When gaseous La(NH2)(NMe2) (name: amido(dimethylamido)lanthanum) is calculated with ωB97M-V//ωB97X-D3(BJ) (remark: not checked against measurements), the adiabatic electron affinity (AEA) is 0.62 eV.
When gaseous BCl(AsH3) (name: (arsine)chloroboron) is calculated with B2GP-PLYP-D3(BJ)//ωB97X-D3(BJ) (remark: not checked against measurements; the neutral has a lower form; this method's vertical and adiabatic electronic energies are in an impossible order, so at least one is poor), the adiabatic EA with rearrangement of the anion is 3.18 eV.
When gaseous Ni(CO)3 (name: tricarbonylnickel) is calculated with CCSD(T)//ωB97X-D3(BJ), the adiabatic electron affinity (AEA) is 1.07 eV.
When gaseous Cr(CO)4(N2) (name: tetracarbonyl(dinitrogen)chromium) is calculated with B2GP-PLYP-D3(BJ)//ωB97X-D3(BJ) (remark: not checked against measurements; spin-contaminated; this method's vertical and adiabatic electronic energies are in an impossible order, so at least one is poor), the adiabatic electron affinity (AEA) is 1.37 eV.
We ran PBE0-D3(BJ)//ωB97X-D3(BJ) on gaseous BCl2(NC4H8) (name: dichloro(pyrrolidino)borane) (remark: not checked against measurements; the ion is at best metastable; a dipole-bound anion wouldn't show in this basis) and found that its adiabatic electron affinity (AEA) is -0.55 eV.
When gaseous NbHEt2 (name: diethylhydridoniobium) is calculated with ωB97M-V//ωB97X-D3(BJ) (remark: not checked against measurements), the adiabatic EA with rearrangement of the anion is 0.48 eV.
We ran PBE0-D3(BJ)//ωB97X-D3(BJ) on gaseous Cr(C2H4)(CO)5 (name: pentacarbonyl(ethylene)chromium) (remark: not checked against measurements) and found that its EA (adiabatic, anion made up of loosely associated fragments) is 1.15 eV and its E(neutral) − E(anion) at the optimised anion geometry (weakly bound fragments) is 2.53 eV.
We ran r²SCAN-D4//ωB97X-D3(BJ) on gaseous MgH(NEt2) (name: (diethylamido)hydridomagnesium) (remark: not checked against measurements; the ion is at best metastable) and found that its adiabatic electron affinity (AEA) is 0.25 eV and its VDE of the anion is 1.01 eV.
We ran ωB97M-V//ωB97X-D3(BJ) on gaseous Cr(CO)3(CNMe) (name: tricarbonyl(methyl isocyanide)chromium) (remark: not checked against measurements) and found that its adiabatic electron affinity (AEA) is 1.10 eV.
We ran r²SCAN-D4//ωB97X-D3(BJ) on gaseous GeH3(hmds) (name: (bis(trimethylsilyl)amino)germane) (remark: not checked against measurements; the ion is at best metastable) and found that its adiabatic electron affinity (AEA) is -0.29 eV and its VDE of the anion is 1.75 eV.
When gaseous TiCl4(NCMe) (name: (acetonitrile)tetrachlorotitanium) is calculated with CCSD(T)//ωB97X-D3(BJ) (remark: not checked against measurements; a large triples correction; the ion may have a lower form), the EA (adiabatic, anion made up of loosely associated fragments) is 2.77 eV.
We ran B2GP-PLYP-D3(BJ)//ωB97X-D3(BJ) on gaseous CrO2F (name: fluorodioxochromium) (remark: not checked against measurements; the double hybrid and the other functionals disagree; spin-contaminated; this method's vertical and adiabatic electronic energies are in an impossible order, so at least one is poor) and found that its adiabatic electron affinity (AEA) is 4.66 eV.
We ran CCSD(T)//ωB97X-D3(BJ) on gaseous Zr(SH) (name: (sulfanyl)zirconium) (remark: not checked against measurements; a ground state's spin is unsure; the neutral has a lower form; this method's vertical and adiabatic electronic energies are in an impossible order, so at least one is poor) and found that its adiabatic EA with rearrangement of the anion is 3.01 eV.
We ran ωB97M-V//ωB97X-D3(BJ) on gaseous As(NEtMe)2 (name: bis(ethylmethylamido)arsenic) (remark: not checked against measurements) and found that its adiabatic electron affinity (AEA) is 0.88 eV.
When gaseous Ru(CO)4(PH3) (name: tetracarbonyl(phosphine)ruthenium) is calculated with ωB97M-V//ωB97X-D3(BJ) (remark: not checked against measurements), the EA (adiabatic, anion made up of loosely associated fragments) is 0.63 eV and the E(neutral) − E(anion) at the optimised anion geometry (weakly bound fragments) is 2.31 eV.
When gaseous TePh2 (name: diphenyltellurium) is calculated with r²SCAN-D4//ωB97X-D3(BJ) (remark: not checked against measurements; the ion is at best metastable), the adiabatic electron affinity (AEA) is 0.19 eV and the VDE of the anion is 1.51 eV.
We ran ωB97M-V//ωB97X-D3(BJ) on gaseous Ru(NH2)(hfac)(CO) (name: amido(carbonyl)(hexafluoroacetylacetonato)ruthenium) (remark: not checked against measurements; a ground state's spin is unsure) and found that its adiabatic electron affinity (AEA) is 2.30 eV.
When gaseous Hf(GeH3)(NMe2)3 (name: tris(dimethylamido)(germyl)hafnium) is calculated with ωB97M-V//ωB97X-D3(BJ) (remark: not checked against measurements; the ion is at best metastable; a dipole-bound anion wouldn't show in this basis), the adiabatic electron affinity (AEA) is -0.22 eV.
We ran PBE0-D3(BJ)//ωB97X-D3(BJ) on gaseous Hf(CF3)(NMe2)3 (name: tris(dimethylamido)(trifluoromethyl)hafnium) (remark: not checked against measurements; the ion is at best metastable; a dipole-bound anion wouldn't show in this basis) and found that its adiabatic electron affinity (AEA) is -0.18 eV.
When gaseous CoCp(CO)(N2) (name: carbonyl(cyclopentadienyl)(dinitrogen)cobalt) is calculated with r²SCAN-D4//ωB97X-D3(BJ) (remark: not checked against measurements; the double hybrid and the other functionals disagree; a ground state's spin is unsure; another form is lower in this method; this method's vertical and adiabatic electronic energies are in an impossible order, so at least one is poor), the EA (adiabatic, anion made up of loosely associated fragments) is 0.37 eV.
We ran B2GP-PLYP-D3(BJ)//ωB97X-D3(BJ) on gaseous VO (name: vanadium monoxide) (remark: this method's mean absolute error is over its lab check's limit; spin-contaminated) and found that its adiabatic electron affinity (AEA) is 0.96 eV.
When gaseous Cu(nacnac)(SMe2) (name: (dimethyl sulfide)(N,N'-dimethyl-2,4-pentanediiminato)copper) is calculated with r²SCAN-D4//ωB97X-D3(BJ) (remark: not checked against measurements; the ion is at best metastable; a dipole-bound anion wouldn't show in this basis), the EA (adiabatic, anion made up of loosely associated fragments) is -0.77 eV.
When gaseous Ga(OH)(Me-amd) (name: (N,N'-dimethylacetamidinato)(hydroxo)gallium) is calculated with ωB97M-V//ωB97X-D3(BJ) (remark: not checked against measurements), the adiabatic electron affinity (AEA) is 1.34 eV.
We ran r²SCAN-D4//ωB97X-D3(BJ) on gaseous S(NHMe)(NEtMe) (name: (ethylmethylamido)(methylamido)sulfur) (remark: not checked against measurements; the ion is at best metastable) and found that its EA (adiabatic, anion made up of loosely associated fragments) is -0.37 eV and its E(neutral) − E(anion) at the optimised anion geometry (weakly bound fragments) is 1.94 eV.